Simulation summary

| Crystal | Symmetry | Case | Theory | Remark | Result |
|---|---|---|---|---|---|
| MgO | Fm-3m | interstitial H next to interstitial H, charge +1, spin 1/2, about D2h symmetry, nucleus: Mg with 6 O at 2.06 to 2.14 Å and 1 H at 2.31 Å, 2.14 Å from the atom with the most spin, mean of 4 alike | hybrid DFT (HSE06) | this charge is never the stable one; the isotropic part lacks core polarization | isotropic hyperfine constant a(²⁵Mg) 0.98 MHz; magnesium-25 anisotropic HFCC b defined by A∥ = a_iso + 2b -0.15 MHz |
| rutile (titanium(IV) oxide) | - | Ti-site Fe, charge +1, spin 3/2, about C2v symmetry | DD-PBE0 on HSE06 geometries | this charge is never the stable one; the ground state is unsure | total iron spin population 2.54 electrons; total oxygen spin population 0.45 electrons; total titanium spin population 0.01 electrons |
| amorphous Si3N4 surface with 4.3 NH2 nm⁻² and 4.3 NH nm⁻² | - | reaction N-H* + SiH3(NiPr2) → N-SiH3* + HNiPr2 (SiH3(NiPr2) = (diisopropylamino)silane), 1.16 nm² cell | rev-vdW-DF2//r2SCAN+rVV10 | not checked against measurements; its edge-sharing tetrahedra may be unusually reactive; one patch of a glass that a learned potential made; the slab has a lower form | reaction energy from the separated reactants to the adsorbed products -0.82 eV; net reaction energy with reactants and products at infinite separation -0.48 eV; by-product desorption energy 0.34 eV |
| W(110) with adsorbed WOCl3 | - | - | r2SCAN+rVV10//rev-vdW-DF2 | the same calculation in rev-vdW-DF2 missed its lab check | surface binding energy of the adsorbate, Eb (negative if bound) -5.44 eV; reaction energy to form it from solid tungsten and gaseous HCl, H2O and H2 -5.63 eV |
| silanol-terminated SiO2 (α-cristobalite, (101) face) with 4.9 single ≡Si–OH sites per nm² | - | C atom (in a molecule with no bond to the surface; bonded to O and 2 C) of intact adsorbed acetone, coverage 0.61 per nm² | HSE06 ΔSCF on r2SCAN+rVV10 geometries | not checked against measurements; less sure, as electrons probably drifted into a level that the hole pulls down | core-level C 1s binding-energy shift (relative to C bonded to O and 2 C in gaseous acetone) 0.49 eV |
| isolated system of one neutral potassium atom and one neutral krypton atom | - | lowest electronic state found, relative to the separate atoms | scalar-relativistic LDA | not checked against measurements | interaction energy at a separation of 0.25 Å 7531.2 eV; interaction energy at a separation of 0.3 Å 4912.6 eV; interaction energy at a separation of 0.35 Å 3398.1 eV; interaction energy at a separation of 0.4 Å 2448.6 eV; interaction energy at a separation of 0.45 Å 1754.0 eV; interaction energy at a separation of 0.5 Å 1270.9 eV |
| O vacancy decorated with 2 F atoms near the amorphous Al2O3/amorphous In3GaZn2O8 interface | - | 5.2 Å into the amorphous Al2O3 from interface 1 | hybrid DFT (HSE06) | one site in one model; a nearby site is lower; a lower state of another sort isn't counted; a lower structure may be missing; not checked against measurements | binding energy of 2 F atoms relative to separate interstitials 4.8 Å into amorphous Al2O3 (positive if bound), Fermi level at the amorphous In3GaZn2O8 valence-band edge 2.58 eV; binding energy of 2 F atoms relative to separate interstitials 4.8 Å into amorphous Al2O3 (positive if bound), Fermi level in the middle of the amorphous In3GaZn2O8 band gap 2.58 eV; E_bind (>0 if bound) with respect to 2 separate F_i at 4.8 Å inside a-Al2O3, EF at the a-In3GaZn2O8 conduction-band minimum 2.58 eV |
| dissociation of adsorbed CHNH into adsorbed HCN and H on the N/Ti-terminated TiN(100) surface | - | - | harmonic transition-state theory on r2SCAN+rVV10//rev-vdW-DF2 | the same calculation in rev-vdW-DF2 missed its lab check on barriers | 200 °C forward rate constant, log10(k/s⁻¹) -2.0; 300 °C forward rate constant, log10(k/s⁻¹) 0.7; 400 °C forward rate constant, log10(k/s⁻¹) 2.7; log10 of the site-normalized backward rate constant in s⁻¹ at unit coverages, 300 °C 6.3 |